Simulation summary

Ca7GeTe8F48 (space group Imm2) by r²SCAN -> volume per atom 18.9 A^3/atom